DFT results

At the HSE06 on r²SCAN geometries level, a Ga atom (bonded to 4 O; 3.30 Å from the defect) at an O vacancy holding one H (charge +1; as H on metal; the missing O was bonded to 2 Ga and 1 Zn; nearest metals Zn at 2.0 Å, Ga at 2.5 Å, Ga at 3.3 Å, In at 3.6 Å and In at 3.7 Å) in InGaZnO4 in a low-density amorphous state at 4.75 g/cm³ (remark: such values missed their lab check; a learned potential made the glass; includes a lasting rearrangement of the glass) shows a ⁷¹Ga quadrupole coupling constant (C_Q) of 18.8 MHz. According to r2SCAN, a Ga atom (bonded to 4 O; to 5 O without the defect; 3.80 Å from the defect) at an O vacancy (charge +2; the missing O was bonded to 3 Ga; nearest metals Ga at 2.1 Å, Ga at 2.4 Å, Ga at 3.0 Å, Ga at 3.2 Å and Ga at 3.5 Å) in Ga2O3 in the amorphous state (remark: such values missed their lab check; a learned potential made the glass; the structure isn't a minimum in HSE06; includes a lasting rearrangement of the glass) has a ⁷¹Ga quadrupole coupling constant (C_Q) of 24.3 MHz and an electric field gradient asymmetry parameter of 0.53.